Computed values

HSE06 + SOC run on orthorhombic perovskite CaTiO3, hole-type charge carriers finished: Seebeck coefficient at 600 K and a carrier concentration of 1e+18 cm⁻³ = 854 μV K⁻¹, Seebeck coefficient at 600 K and a carrier concentration of 1e+19 cm⁻³ = 656 μV K⁻¹, Seebeck coefficient at 600 K and a carrier concentration of 1e+20 cm⁻³ = 458 μV K⁻¹, Seebeck coefficient at 600 K and a carrier concentration of 1e+21 cm⁻³ = 270 μV K⁻¹
r2SCAN + SOC run on monoclinic C12H22CaO14 [No. 5], hole-type charge carriers (remark: The holes are so heavy that they may hop rather than move in bands, which the calculation assumes) finished: Seebeck coefficient at 600 K and a carrier concentration of 1e+18 cm⁻³ = 761 μV K⁻¹, Seebeck coefficient at 600 K and a carrier concentration of 1e+19 cm⁻³ = 563 μV K⁻¹, Seebeck coefficient at 600 K and a carrier concentration of 1e+20 cm⁻³ = 365 μV K⁻¹, Seebeck coefficient at 600 K and a carrier concentration of 1e+21 cm⁻³ = 174 μV K⁻¹
HSE06 + SOC run on orthorhombic ZnBeS2 [No. 33], negative charge carriers (e⁻) finished: Seebeck coefficient at 600 K and a carrier concentration of 1e+18 cm⁻³ = -677 μV K⁻¹, Seebeck coefficient at 600 K and a carrier concentration of 1e+19 cm⁻³ = -480 μV K⁻¹, Seebeck coefficient at 600 K and a carrier concentration of 1e+20 cm⁻³ = -288 μV K⁻¹, Seebeck coefficient at 600 K and a carrier concentration of 1e+21 cm⁻³ = -122 μV K⁻¹
HSE06 + SOC run on CdBr2 [P63mc], holes finished: Seebeck coefficient at 600 K and a carrier concentration of 1e+18 cm⁻³ = 772 μV K⁻¹, Seebeck coefficient at 600 K and a carrier concentration of 1e+19 cm⁻³ = 573 μV K⁻¹, Seebeck coefficient at 600 K and a carrier concentration of 1e+20 cm⁻³ = 376 μV K⁻¹, Seebeck coefficient at 600 K and a carrier concentration of 1e+21 cm⁻³ = 188 μV K⁻¹
r2SCAN + SOC run on monoclinic Th2Re2Si2C [No. 12], hole-type charge carriers (remark: The undoped crystal's own electrons and holes change the coefficient by 10 μV/K or more up to 10²¹ per cm³ at 300 K, up to 10²¹ at 600 K and up to 10²¹ at 900 K, and the second set's often at heavier doping and lower temperature too. Those values, of which some even have their sign reversed, hang on the overlap, and on giving electrons and holes the same relaxation time. r2SCAN can close a real gap. HSE06 gives these bands no gap) finished: Seebeck coefficient at 600 K and a carrier concentration of 1e+18 cm⁻³ = -9 μV K⁻¹, Seebeck coefficient at 600 K and a carrier concentration of 1e+19 cm⁻³ = -9 μV K⁻¹, Seebeck coefficient at 600 K and a carrier concentration of 1e+20 cm⁻³ = -6 μV K⁻¹, Seebeck coefficient at 600 K and a carrier concentration of 1e+21 cm⁻³ = 22 μV K⁻¹
r2SCAN + SOC run on CuC4ONH7Cl [C2/m], holes (remark: The holes are so heavy that they may hop rather than move in bands, which the calculation assumes) finished: Seebeck coefficient at 600 K and a carrier concentration of 1e+18 cm⁻³ = 774 μV K⁻¹, Seebeck coefficient at 600 K and a carrier concentration of 1e+19 cm⁻³ = 576 μV K⁻¹, Seebeck coefficient at 600 K and a carrier concentration of 1e+20 cm⁻³ = 377 μV K⁻¹, Seebeck coefficient at 600 K and a carrier concentration of 1e+21 cm⁻³ = 168 μV K⁻¹
r2SCAN + SOC run on monoclinic Ba5Si8O21 [No. 15], hole-type charge carriers (remark: The holes are so heavy that they may hop rather than move in bands, which the calculation assumes) finished: Seebeck coefficient at 600 K and a carrier concentration of 1e+18 cm⁻³ = 777 μV K⁻¹, Seebeck coefficient at 600 K and a carrier concentration of 1e+19 cm⁻³ = 579 μV K⁻¹, Seebeck coefficient at 600 K and a carrier concentration of 1e+20 cm⁻³ = 381 μV K⁻¹, Seebeck coefficient at 600 K and a carrier concentration of 1e+21 cm⁻³ = 190 μV K⁻¹
r2SCAN + SOC run on α-MgSO4, negative charge carriers (e⁻) finished: Seebeck coefficient at 600 K and a carrier concentration of 1e+18 cm⁻³ = -494 μV K⁻¹, Seebeck coefficient at 600 K and a carrier concentration of 1e+19 cm⁻³ = -298 μV K⁻¹, Seebeck coefficient at 600 K and a carrier concentration of 1e+20 cm⁻³ = -124 μV K⁻¹
HSE06 + SOC run on PdPtS2 [Pmmm], electrons finished: Seebeck coefficient at 600 K and a carrier concentration of 1e+18 cm⁻³ = -551 μV K⁻¹, Seebeck coefficient at 600 K and a carrier concentration of 1e+19 cm⁻³ = -356 μV K⁻¹, Seebeck coefficient at 600 K and a carrier concentration of 1e+20 cm⁻³ = -186 μV K⁻¹, Seebeck coefficient at 600 K and a carrier concentration of 1e+21 cm⁻³ = -68 μV K⁻¹
r2SCAN + SOC run on Ba2GeS4 [Pnma], holes finished: Seebeck coefficient at 600 K and a carrier concentration of 1e+18 cm⁻³ = 700 μV K⁻¹, Seebeck coefficient at 600 K and a carrier concentration of 1e+19 cm⁻³ = 502 μV K⁻¹, Seebeck coefficient at 600 K and a carrier concentration of 1e+20 cm⁻³ = 309 μV K⁻¹, Seebeck coefficient at 600 K and a carrier concentration of 1e+21 cm⁻³ = 136 μV K⁻¹
HSE06 + SOC run on rhombohedral CaSnF6 [No. 148], negative charge carriers (e⁻) finished: Seebeck coefficient at 600 K and a carrier concentration of 1e+18 cm⁻³ = -540 μV K⁻¹, Seebeck coefficient at 600 K and a carrier concentration of 1e+19 cm⁻³ = -343 μV K⁻¹, Seebeck coefficient at 600 K and a carrier concentration of 1e+20 cm⁻³ = -160 μV K⁻¹, Seebeck coefficient at 600 K and a carrier concentration of 1e+21 cm⁻³ = -44 μV K⁻¹
r2SCAN + SOC run on rhombohedral Al8C3N4 [No. 166], hole-type charge carriers (remark: The undoped crystal's own electrons and holes change the coefficient by 10 μV/K or more up to 10²¹ per cm³ at 300 K, up to 10²¹ at 600 K and up to 10²¹ at 900 K, and the second set's often at heavier doping and lower temperature too. Those values, of which some even have their sign reversed, hang on the overlap, and on giving electrons and holes the same relaxation time. r2SCAN can close a real gap. HSE06 gives these bands no gap) finished: Seebeck coefficient at 600 K and a carrier concentration of 1e+18 cm⁻³ = -1 μV K⁻¹, Seebeck coefficient at 600 K and a carrier concentration of 1e+19 cm⁻³ = -1 μV K⁻¹, Seebeck coefficient at 600 K and a carrier concentration of 1e+20 cm⁻³ = -1 μV K⁻¹, Seebeck coefficient at 600 K and a carrier concentration of 1e+21 cm⁻³ = -2 μV K⁻¹
r2SCAN + SOC run on tetragonal HoIrSi3 [No. 107], hole-type charge carriers (remark: The undoped crystal's own electrons and holes change the coefficient by 10 μV/K or more up to 10²¹ per cm³ at 300 K, up to 10²¹ at 600 K and up to 10²¹ at 900 K, and the second set's often at heavier doping and lower temperature too. Those values hang on the overlap, and on giving electrons and holes the same relaxation time. In the DFT code and without spin-orbit coupling, HSE06 gives these bands no gap) finished: Seebeck coefficient at 600 K and a carrier concentration of 1e+18 cm⁻³ = 3 μV K⁻¹, Seebeck coefficient at 600 K and a carrier concentration of 1e+19 cm⁻³ = 3 μV K⁻¹, Seebeck coefficient at 600 K and a carrier concentration of 1e+20 cm⁻³ = 3 μV K⁻¹, Seebeck coefficient at 600 K and a carrier concentration of 1e+21 cm⁻³ = 4 μV K⁻¹
HSE06 + SOC run on dilithium 4,4'-biphenyldicarboxylate (C14H8Li2O4), negative charge carriers (e⁻) finished: Seebeck coefficient at 600 K and a carrier concentration of 1e+18 cm⁻³ = -737 μV K⁻¹, Seebeck coefficient at 600 K and a carrier concentration of 1e+19 cm⁻³ = -538 μV K⁻¹, Seebeck coefficient at 600 K and a carrier concentration of 1e+20 cm⁻³ = -340 μV K⁻¹, Seebeck coefficient at 600 K and a carrier concentration of 1e+21 cm⁻³ = -137 μV K⁻¹
HSE06 + SOC run on orthorhombic CuC2N3 [No. 63], negative charge carriers (e⁻) finished: Seebeck coefficient at 600 K and a carrier concentration of 1e+18 cm⁻³ = -550 μV K⁻¹, Seebeck coefficient at 600 K and a carrier concentration of 1e+19 cm⁻³ = -354 μV K⁻¹, Seebeck coefficient at 600 K and a carrier concentration of 1e+20 cm⁻³ = -171 μV K⁻¹, Seebeck coefficient at 600 K and a carrier concentration of 1e+21 cm⁻³ = -55 μV K⁻¹
HSE06 + SOC run on Ca2RuH6 [Fm-3m], electrons finished: Seebeck coefficient at 600 K and a carrier concentration of 1e+18 cm⁻³ = -633 μV K⁻¹, Seebeck coefficient at 600 K and a carrier concentration of 1e+19 cm⁻³ = -435 μV K⁻¹, Seebeck coefficient at 600 K and a carrier concentration of 1e+20 cm⁻³ = -243 μV K⁻¹, Seebeck coefficient at 600 K and a carrier concentration of 1e+21 cm⁻³ = -87 μV K⁻¹